Simulation summary

Ag2Te3Mo3O16 (C2), neutral vacancy on the O sublattice (VO) (site 6 of 8), 24-atom cell by DFT-r2SCAN → net magnetic moment of the simulation cell (spin only) 2 Bohr magnetons
DyCo2Ge2(100) surface (I4/mmm), 3.9 Å film by DFT-PBEsol → mean density of states in a window of roughly ±0.2 eV centred on EF 2.244 states/eV per atom, degree of spin polarisation around EF -72.76 %, largest local magnetic moment (spin contribution) 4.602 Bohr magnetons
CaMnGe2O7 (C2), neutral Mn-on-Ge antisite (MnGe), 33-atom cell, from the pure elements by DFT-HSE06 → ΔEf 1.2 eV
LaCoGe3 (I4mm) by DFT-PBEsol → formation energy from the elements -0.7 eV/atom
FeGe2 (I4/mcm), (100) surface, 8.7 Å film by DFT-HSE06 → mean density of states in a window of roughly ±0.2 eV centred on EF 0.308 states/eV per atom, degree of spin polarisation around EF 13.87 %, largest local magnetic moment (spin contribution) 2.704 Bohr magnetons
AgAu5O4 (C2/m) by MACE-MPA-0 (machine-learned potential) → speed of sound (shear waves, polycrystal) 1.164 km s⁻¹, elastic Debye temperature θD 150.9 K
CdHgZn3Te5 (R3m), (11-20) surface, 6.6 Å film by DFT-HSE06 → ⟨dNN⟩ 2.668 Å, distance between the top and bottom atomic planes of the slab 5.108 Å, shortest interatomic distance d_min 2.595 Å
OsAl, (110) thin film, about 11 Å thick by DFT-PBEsol → mean density of states in a window of roughly ±0.2 eV centred on EF 0.891 states/eV per atom
D022 TaNi3 (I4/mmm), (100) surface, 3.6 Å film by DFT (LDA) → mean density of states in a window of roughly ±0.2 eV centred on EF 1.364 states/eV per atom
VRh3(0001) surface (P6_3/mmc), 8.5 Å film by DFT-HSE06 → calculated band gap 0.0 eV
Ta3Nb4 (I4/mmm) by DFT-HSE06 → mean density of states in a window of roughly ±0.2 eV centred on EF 1.200 states/eV per atom
La2AgCu3 (Fmmm), Pd substituting for Ag (PdAg), 1 in 6 by DFT-r2SCAN → substitutional energy -1.2 eV
IrNi3B2 (C2/m), (001) surface, 12.0 Å film by DFT-PBEsol → specific surface energy 2.4 J m-2
MgLaRu (P31m), Au substituting for Ru (AuRu) (next to 3 La and 6 Mg), 1 in 9 by MS-B86bl → mean density of states in a window of roughly ±0.4 eV centred on EF 0.552 states/eV per atom
RuRh3(100) surface (I4/mmm), 9.4 Å film by DFT-HSE06 (remark: doubtful: it includes the strain energy of another functional's geometry) → specific surface energy 2.9 J m-2
Ba3Ru4Ga4 (I-42m), neutral vacancy on the Ru sublattice (VRu), 33-atom cell, from the pure elements by MACE-MPA-0 (machine-learned potential) → ΔEf -0.1 eV
Ga5As3Se3 (Pmm2), Te substituting for As (TeAs) (site 1 of 2), 1 in 12 by DFT (LDA) (remark: doubtful) → substitutional energy 1.1 eV
BaCu3S3 (R-3) by DFT-r2SCAN → mean density of states in a window of roughly ±0.4 eV centred on EF 0.641 states/eV per atom
La6Li6BiSb7 (R3) by DFT-PBEsol → average volume per atom 24 Å³ per atom
IrAl2O6 (P4_2/mnm) by SCAN → mean density of states in a window of roughly ±0.4 eV centred on EF 0.364 states/eV per atom
NaCl-type GaTe, Al substituting for Ga (AlGa), 1 in 27 by SevenNet-l3i5 (machine-learned potential) → substitutional energy -0.3 eV
Sc2SbSe (Pnma), Mo substituting for Sb (MoSb), 1 in 8 by SG4 (remark: doubtful: it includes the strain energy of another functional's geometry) → substitutional energy 4.7 eV
CaZn2AlSi (I-4m2), (100) surface, 4.0 Å film by rev-vdW-DF2 (remark: doubtful) → vacuum work function 4.5 eV
Y4HfZrC6 (C2/m) by DFT-r2SCAN → density ρ 6.408 g/cm3, ⟨dNN⟩ 2.426 Å, cell parameter a 18.29 Å, lattice constant b 3.478 Å, cell parameter along the c axis 6.014 Å, cell angle beta (conventional cell) 109.2 deg
SrRh2P2 (I4/mmm), As substituting for P (AsP), 1 in 10 by optB86b-vdW (remark: doubtful: it includes the strain energy of another functional's geometry) → substitutional energy 0.4 eV
Fr2ZnTe2 (C2/c), neutral vacancy on the Te sublattice (VTe), 30-atom cell, from the pure elements by r²SCAN+D3(BJ)-ATM (remark: doubtful: it includes the strain energy of another functional's geometry) → ΔEf 3.3 eV
UHg2 (P6/mmm) by DFT-r2SCAN → net magnetic moment μ 1.1 μB per atom
ordered Sn0.5Ge0.5Te (C2), neutral Ge-on-Sn antisite (GeSn) (site 3 of 3), 36-atom cell, from the pure elements by DFT-PBEsol → ΔEf 0.4 eV
WPtNi2 (I-4m2), neutral Ni-on-Pt antisite (NiPt), 36-atom cell by DFT-HSE06 → mean density of states in a window of roughly ±0.4 eV centred on EF 0.462 states/eV per atom
Y6TaNbO14 (C2/m), neutral Nb interstitial, 44-atom cell by DD-PBE0 (remark: doubtful) → calculated widest gap in the density of states around EF 2.521 eV
full-Heusler Ba2AuSb(110) surface, 14.3 Å film by r²SCAN+D3(BJ) → specific surface energy 0.6 J m-2
LaYMg6 (P4/mmm) by DFT-HSE06 → average volume per atom 25 Å³ per atom